Simulation summary

Calculations on an In atom (neighbours O at 2.06, 2.07, 2.29 and 2.39 Å; H at 1.72 Å; nearest metal In at 3.17 Å; 1.72 Å from the defect) at an O vacancy holding two H (charge 0; as two H on metals; the missing O was bonded to 2 In and 1 Ga; nearest metals Ga at 1.9 Å, In at 2.0 Å, In at 2.1 Å, In at 3.4 Å and In at 3.8 Å) in amorphous In-Ga oxide (In:Ga = 2:1) with r2SCAN (remark: such values missed their lab check, which had only other elements; a learned potential made the glass; the structure isn't a minimum in HSE06; includes a lasting rearrangement of the glass) yield a ¹¹⁵In quadrupolar coupling constant C_Q of -422 MHz and an EFG tensor asymmetry of 0.69.